Computed values

compound; symmetry; system; functional; remark; result; lab value
MoV2Ge; Ama2; -; DFT (PBEsol); -; formation energy -0.39 eV per atom; -
WTeO6; P6/mmm; -; PET-OMat-S (machine-learned potential); -; lowest optical phonon at the zone centre (negative if imaginary) -101.1 cm⁻¹; -
ordered LaPtSi0.5Ge1.5; Amm2; -3% [001] uniaxial strain; OFR2; -; density of states within about 0.2 eV of the Fermi level 0.369 states/eV per atom; -
ScB6As7; R3; in the AlB6As7 lattice; GW (G₀W₀@HSE06); -; calculated smallest direct gap 2.454 eV; -
Sb2O3; R-3c; -; HSE06+BSE; -; "reflectance at 589 nm 20.28 %; refractive index at 589 nm 2.638"; Sb2O3 (cubic, Fd-3m): refractive index = 2.087 (at 589 nm, 298 K)
CrTi2HfC2N2; Cm; Cm ordering, 29% unlike pairs; DFT (PBEsol); -; formation energy -1.14 eV per atom; -
Ba2SiO4; P21/m; -3.6% biaxial strain in the (100) plane, other dimensions held; r2SCAN-L; doubtful; hole mass (harmonic mean over directions) 4.620 m_e; -
V6OsCo; Pm-3; -; BEEF-vdW; -; volume 13.2 Å³ per atom; -